Crystal; Symmetry; Case; experimental value; Functional; Result
ordered AlAs0.5Sb0.5; #216; -0.5% biaxial strain in the (001) plane; -; PBEsol; "mass density 4.015 g/cm^3; ⟨d_NN⟩ 2.525 Å; smallest first-neighbour distance of aluminum 2.491 Å; distance from Al to its farthest first-shell neighbor 2.634 Å; out-of-plane strain ε_⊥ for the (001) orientation 0.500 %"
In5NP3As; #1; P1 order; -; PBE; "mass density 5.106 g/cm^3; ⟨d_NN⟩ 2.438 Å; a 7.094 Å; unit-cell edge length b 7.094 Å; cell length c 10.94 Å"
BaSnCl4; #166; -; -; rev-vdW-DF2; "mass density 3.684 g/cm^3; ⟨d_NN⟩ 3.007 Å; a 5.055 Å; cell length c 24.30 Å; average nearest-neighbor distance at the 6-coordinate Ba site 3.123 Å"
LuTaO4; #115; -; LuTaO4 (phase not stated): density = 9.75 g/cm³; PBE; "mass density 10.14 g/cm^3; ⟨d_NN⟩ 2.079 Å; a 3.570 Å; average nearest-neighbor distance at the 4-coordinate Lu site 2.147 Å"
Sc6Se2Te7; C2/m; -; -; r2SCAN+D3(BJ); "mass density 5.063 g/cm^3; ⟨d_NN⟩ 2.753 Å; a 7.051 Å; unit-cell edge length b 12.22 Å; cell length c 10.30 Å; β angle of the conventional unit cell 102.5 °"
Nb6InPb; #200; -1.5% biaxial strain in the (001) plane; -; PBEsol; "mass density 10.07 g/cm^3; ⟨d_NN⟩ 2.657 Å; smallest first-neighbour distance of indium 2.920 Å; distance from In to its farthest first-shell neighbor 2.962 Å; out-of-plane strain ε_⊥ for the (001) orientation 1.713 %"
ordered Hf0.5Zr0.5S2; #166; -; -; r²SCAN; "mass density 5.687 g/cm^3; ⟨d_NN⟩ 2.550 Å; a 4.698 Å; cell length c 18.24 Å; average nearest-neighbor distance at the 4-coordinate S site 2.705 Å"
Ta2NbC3; #71; -; -; r²SCAN; "mass density 12.15 g/cm^3; ⟨d_NN⟩ 2.229 Å; a 3.162 Å; unit-cell edge length b 4.473 Å; cell length c 9.490 Å; average nearest-neighbor distance at the 6-coordinate Nb site 2.249 Å"
CdPtF6; #148; -; density = 6.28 g/cm³ (LiSbF6 type, powder), a = 5.12, c = 14.62 Å (LiSbF6 type, powder); PBEsol; "mass density 6.352 g/cm^3; ⟨d_NN⟩ 1.975 Å; a 5.124 Å; cell length c 14.54 Å; average nearest-neighbor distance at the 6-coordinate Cd site 2.227 Å"
PdCo3Ge2Si2; Pm; -; -; PBE; "mass density 7.535 g/cm^3; ⟨d_NN⟩ 2.329 Å; a 5.372 Å; unit-cell edge length b 3.236 Å; cell length c 6.144 Å; β angle of the conventional unit cell 90.78 °"
WSeS; #164; -; -; PBE+D3(BJ); "mass density 8.776 g/cm^3; ⟨d_NN⟩ 2.472 Å; a 3.214 Å; cell length c 24.94 Å; average nearest-neighbor distance at the 6-coordinate W site 2.473 Å"
LaY3O6; R-3; R3 order with 12% unlike pairs; -; PBEsol; "mass density 5.583 g/cm^3; ⟨d_NN⟩ 2.234 Å; a 5.856 Å; cell length c 30.14 Å"